Within DD-PBE0 on HSE06 geometries, S on the C site next to S on the C site (SC–SC) in 4H-SiC (4H polytype, charge +1, spin 1/2, on the hexagonal site of C and the quasi-cubic site of C, about Cs symmetry, nucleus: C with 4 Si at 1.84 to 1.89 Å, 1.86 Å from the atom with the most spin, mean of 2 alike) is found to have an isotropic ¹³C hyperfine coupling a of 24.8 MHz, an axial ¹³C hyperfine coupling b (A∥ = a + 2b) of 1.40 MHz and a net spin on the atom (in its Voronoi cell) of 0.026 electrons.